{"compound": "P-on-Ge substitutional defect with 1 Ti and 4 Ge neighbours in the amorphous Ti0.33(Si,Ge)0.67 overlayer on Si0.5Ge0.5 (contact sample 2, site 1)", "method": "r²SCAN", "dopant-induced volume change ΔV [Å3]": -2.63, "residual energy after dopant removal [eV]": 0.00054, "size of the volume change retained after the dopant is taken out [Å3]": 0.0075}
{"compound": "As for Si in plane 4 (site 1, with 4 Si as neighbours) at a contact of amorphous Ti0.50Si0.50 on Si, sample 14", "method": "r²SCAN", "dopant-induced volume change ΔV [Å3]": 3.01, "residual energy after dopant removal [eV]": 0.00089, "size of the volume change retained after the dopant is taken out [Å3]": 0.33}
{"compound": "As for Si in the film (site 1, with 4 Ti and 3 Ge as neighbours) at a contact of amorphous Ti0.62(Si,Ge)0.38 on Si0.5Ge0.5, sample 3", "method": "r²SCAN", "dopant-induced volume change ΔV [Å3]": 1.27, "residual energy after dopant removal [eV]": 6e-05, "size of the volume change retained after the dopant is taken out [Å3]": 0.028}
{"compound": "a-Ti0.50Si0.50/Si interface model 23 with B_Si in plane 5 (site 1, 4 Si in the first shell)", "method": "r²SCAN", "dopant-induced volume change ΔV [Å3]": -11.3, "residual energy after dopant removal [eV]": 0.00037, "size of the volume change retained after the dopant is taken out [Å3]": 0.18}
{"compound": "amorphous Ti0.33(Si,Ge)0.67 contact on Si0.5Ge0.5 (sample 4) with the Ge atom at site 4 of layer 2 (coordinated to 1 Ti, 3 Ge and 1 Si) replaced by Sb", "method": "r²SCAN", "dopant-induced volume change ΔV [Å3]": 7.63, "residual energy after dopant removal [eV]": 0.00072, "size of the volume change retained after the dopant is taken out [Å3]": 0.24}
{"compound": "Sn substituting for Si in atomic layer 1 of the interface between amorphous Ti0.50Si0.50 and Si (site 3, coordinated by 4 Ti and 2 Si, sample 7)", "method": "r²SCAN", "dopant-induced volume change ΔV [Å3]": 5.91, "residual energy after dopant removal [eV]": 0.0018, "size of the volume change retained after the dopant is taken out [Å3]": 0.13}
{"compound": "Sb dopant occupying void site 2, surrounded by 4 Zr and 5 Si atoms, in the film of amorphous-Zr0.50Si0.50-on-Si contact sample 2", "method": "r²SCAN", "dopant-induced volume change ΔV [Å3]": 19.5, "residual energy after dopant removal [eV]": -0.00082, "size of the volume change retained after the dopant is taken out [Å3]": 0.41}
{"compound": "amorphous Ti0.33Si0.67 contact on Si (sample 1) with P in place of the Si atom at site 12 in the film (adjacent to 4 Ti and 4 Si)", "method": "r²SCAN", "dopant-induced volume change ΔV [Å3]": -0.495, "residual energy after dopant removal [eV]": 0.00044, "size of the volume change retained after the dopant is taken out [Å3]": 0.31}
{"compound": "B for Ge in the film (site 6, with 7 Ti, 1 Ge and 1 Si as neighbours) at a contact of amorphous Ti0.50(Si,Ge)0.50 on Si0.5Ge0.5, sample 4", "method": "r²SCAN", "dopant-induced volume change ΔV [Å3]": -0.228, "residual energy after dopant removal [eV]": -0.00081, "size of the volume change retained after the dopant is taken out [Å3]": 0.71}
{"compound": "As for Si in the film (site 3, with 3 Y and 3 Si as neighbours) at a contact of amorphous Y0.33Si0.67 on Si, sample 4", "method": "r²SCAN", "dopant-induced volume change ΔV [Å3]": 7.02, "residual energy after dopant removal [eV]": 0.00074, "size of the volume change retained after the dopant is taken out [Å3]": 0.32}
{"compound": "a-Ti0.50Si0.50/Si interface model 14 with Ga_Si in plane 2 (site 1, 4 Si in the first shell)", "method": "r²SCAN", "dopant-induced volume change ΔV [Å3]": -0.976, "residual energy after dopant removal [eV]": 0.00069, "size of the volume change retained after the dopant is taken out [Å3]": 0.088}
{"compound": "B for Si in plane 2 (site 1, with 4 Si as neighbours) at a contact of amorphous Ni0.50Si0.50 on Si, sample 3", "method": "r²SCAN", "dopant-induced volume change ΔV [Å3]": -10.5, "residual energy after dopant removal [eV]": 0.00081, "size of the volume change retained after the dopant is taken out [Å3]": 0.080}
{"compound": "C-on-Si substitution with 2 Ti, 2 Ge and 1 Si neighbours at the a-Ti0.50(Si,Ge)0.50-on-Si0.5Ge0.5 contact (layer 1, site 2, sample 13)", "method": "r²SCAN", "dopant-induced volume change ΔV [Å3]": -7.34, "residual energy after dopant removal [eV]": 0.00016, "size of the volume change retained after the dopant is taken out [Å3]": 0.072}
{"compound": "a-Mo0.33Si0.67/Si interface model 3 with Sn_Si in plane 2 (site 1, 4 Si in the first shell)", "method": "r²SCAN", "dopant-induced volume change ΔV [Å3]": 4.71, "residual energy after dopant removal [eV]": 0.040, "size of the volume change retained after the dopant is taken out [Å3]": 1.3}
{"compound": "Se_Ge at the a-Ti0.50(Si,Ge)0.50/Si0.5Ge0.5 contact (plane 4, site 5, 1 Ge + 3 Si neighbours, wide sample 3)", "method": "r²SCAN", "dopant-induced volume change ΔV [Å3]": -7.80, "residual energy after dopant removal [eV]": 0.00, "size of the volume change retained after the dopant is taken out [Å3]": 0.049}
{"compound": "amorphous Ti0.50Si0.50 contact on Si (sample 6) with Sb in place of the Si atom at site 1 in the film (adjacent to 2 Ti and 4 Si)", "method": "r²SCAN", "dopant-induced volume change ΔV [Å3]": 9.65, "residual energy after dopant removal [eV]": 0.00099, "size of the volume change retained after the dopant is taken out [Å3]": 0.089}
{"compound": "substitutional S on Si site 1 (2 Ge and 2 Si neighbours) in plane 1 of the a-Ti0.50(Si,Ge)0.50/Si0.5Ge0.5 contact (wide sample 1)", "method": "r²SCAN", "dopant-induced volume change ΔV [Å3]": -0.0421, "residual energy after dopant removal [eV]": 0.0013, "size of the volume change retained after the dopant is taken out [Å3]": 0.071}
{"compound": "C dopant occupying void site 2, surrounded by 3 Hf and 4 Si atoms, in the film of amorphous-Hf0.50Si0.50-on-Si contact sample 3", "method": "r²SCAN", "remark": "the film changed", "dopant-induced volume change ΔV [Å3]": -5.14, "residual energy after dopant removal [eV]": -0.76, "size of the volume change retained after the dopant is taken out [Å3]": 11}
{"compound": "Ga for Si in the film (site 1, with 2 Ge and 2 Si as neighbours) at a contact of amorphous Ti0.50(Si,Ge)0.50 on Si0.5Ge0.5, sample 11", "method": "r²SCAN", "dopant-induced volume change ΔV [Å3]": 3.14, "residual energy after dopant removal [eV]": -5e-05, "size of the volume change retained after the dopant is taken out [Å3]": 0.24}
{"compound": "amorphous Ti0.50Si0.50 contact on Si (sample 15) with Al in place of the Si atom at site 4 in the film (adjacent to 6 Ti and 2 Si)", "method": "r²SCAN", "dopant-induced volume change ΔV [Å3]": 2.25, "residual energy after dopant removal [eV]": 0.00059, "size of the volume change retained after the dopant is taken out [Å3]": 0.054}
{"compound": "a-Ni0.50Si0.50/Si interface model 2 with P_Si in plane 2 (site 2, 4 Si in the first shell)", "method": "r²SCAN", "dopant-induced volume change ΔV [Å3]": -1.38, "residual energy after dopant removal [eV]": 0.0035, "size of the volume change retained after the dopant is taken out [Å3]": 0.091}
{"compound": "amorphous Ni0.50(Si,Ge)0.50 contact on Si0.5Ge0.5 (sample 2) with the Ge atom at site 3 of layer 1 (coordinated to 1 Ni, 1 Ge and 2 Si) replaced by Sn", "method": "r²SCAN", "dopant-induced volume change ΔV [Å3]": 6.67, "residual energy after dopant removal [eV]": -0.0026, "size of the volume change retained after the dopant is taken out [Å3]": 0.16}
{"compound": "a-Ti0.50Ge0.50/Ge interface model 1 with Sb_Ge in plane 4 (site 1, 4 Ge in the first shell)", "method": "r²SCAN", "dopant-induced volume change ΔV [Å3]": 9.00, "residual energy after dopant removal [eV]": 7e-05, "size of the volume change retained after the dopant is taken out [Å3]": 0.40}
{"compound": "Ga dopant occupying Si site 2 in layer 2 of an amorphous Ni0.50(Si,Ge)0.50 contact to Si0.5Ge0.5 (2 Ge and 2 Si nearest neighbors, sample 1)", "method": "r²SCAN", "dopant-induced volume change ΔV [Å3]": -0.703, "residual energy after dopant removal [eV]": -0.0019, "size of the volume change retained after the dopant is taken out [Å3]": 0.53}
{"compound": "Se for Si in plane 4 (site 1, with 4 Si as neighbours) at a contact of amorphous Ti0.50Si0.50 on Si, wide sample 1", "method": "r²SCAN", "dopant-induced volume change ΔV [Å3]": -1.19, "residual energy after dopant removal [eV]": 0.025, "size of the volume change retained after the dopant is taken out [Å3]": 2.4}
{"compound": "In substituting for Si in atomic layer 1 of the interface between amorphous Ti0.50Si0.50 and Si (site 1, coordinated by 1 Ti and 4 Si, sample 10)", "method": "r²SCAN", "dopant-induced volume change ΔV [Å3]": 8.88, "residual energy after dopant removal [eV]": 0.00054, "size of the volume change retained after the dopant is taken out [Å3]": 0.040}